At the r²SCAN level, V2NH (space group P-3m1) shows a resistivity at 300 K of a square wire 8 nm wide in r2SCAN of 23.9 μΩ cm. According to r²SCAN, MoZnGa2 (space group I4/mmm) has a resistivity at 300 K of a square wire 8 nm wide in r2SCAN of 42.8 μΩ cm. According to r²SCAN, RhTe2 (space group Pa-3) has a resistivity at 300 K of a square wire 8 nm wide in r2SCAN of 67.3 μΩ cm. At the r²SCAN level, Zr3B4S (space group P-6m2) shows a resistivity at 300 K of a square wire 8 nm wide in r2SCAN of 41.4 μΩ cm. At the r²SCAN level, Sc3Mg7N2 (space group P-3m1) shows a resistivity at 300 K of a square wire 8 nm wide in r2SCAN of 21.2 μΩ cm and a product of density and phonon-limited resistivity at 300 K of 35.6 μΩ cm g/cm³. At the r²SCAN level, PbRe4O12 (space group Im-3m) shows a resistivity at 300 K of a square wire 8 nm wide in r2SCAN of 14.2 μΩ cm. At the r²SCAN level, OsRh3Be16Al4 (space group P3m1) shows a resistivity at 300 K of a square wire 8 nm wide in r2SCAN of 47.2 μΩ cm. At the r²SCAN level, LiTb2Ni6Al7Si2 (space group Cmmm) shows a resistivity at 300 K of a square wire 8 nm wide in r2SCAN of 13.8 μΩ cm.